DFT results

We ran rev-vdW-DF2 on tmm adsorbed on Al-terminated RuAl(100) (tmm: trimethylenemethane) and found that its shortest adsorbate-to-substrate C–Al bond distance is 2.13 Å and its r_max(C–C), adsorbate-internal bonds is 1.45 Å.

We ran rev-vdW-DF2 on CHCCC on Al-terminated θ-CuAl2(001) and found that its shortest adsorbate-to-substrate C–Al bond distance is 1.97 Å, its r_max(C–C), adsorbate-internal bonds is 1.43 Å and its internal C-H bond length of the adsorbate is 1.10 Å.

We ran rev-vdW-DF2 on SiC adsorbed on the (110) facet of Al3Ti with Al as the terminating layer and found that its shortest adsorbate-to-substrate C–Al bond distance is 2.01 Å, its shortest adsorbate-to-substrate C–Ti bond distance is 2.02 Å, its shortest adsorbate-to-substrate Si–Al bond distance is 2.56 Å, its shortest adsorbate-to-substrate Si–Ti bond distance is 3.15 Å and its internal C-Si bond length of the adsorbate is 1.91 Å.

We ran rev-vdW-DF2 on Ni(iPr-dad)2 adsorbed on Al/Ni-terminated NiAl(110) precovered with 12.2 Al per nm² (1.64 nm² cell, iPr-dad: 1,4-diisopropyl-1,4-diazabutadiene) and found that its shortest adsorbate-to-substrate C–Al bond distance is 2.32 Å, its r_max(C–C), adsorbate-internal bonds is 1.53 Å, its maximum Ni-N bond length within the adsorbate is 1.93 Å and its maximum C-N bond length within the adsorbate is 1.47 Å.

We ran rev-vdW-DF2 on cyclo[C(CH2)CCHCHCH]* on Al/Sc-terminated Al3Sc(111) and found that its shortest adsorbate-to-substrate C–Al bond distance is 1.98 Å, its shortest adsorbate-to-substrate C–Sc bond distance is 2.40 Å and its r_max(C–C), adsorbate-internal bonds is 1.48 Å.